DFT results

diamond-cubic Ge (Fd-3m), vacancy of Ge next to interstitial H, at the measured lattice, charge -2, spin 1/2, about Cs symmetry, nucleus: Ge with 4 Ge at 2.46 to 2.54 Å, 2.54 Å from the atom with the most spin, mean of 2 alike
functional: hybrid DFT (HSE06)
remark: probably depends on the cell's size; sensitive to the k-mesh; the isotropic part lacks core polarization
⁷³Ge Fermi contact hyperfine interaction: -26.3 MHz
uniaxial part (A∥ − A_iso)/2 of the Ge-73 hyperfine tensor: -3.47 MHz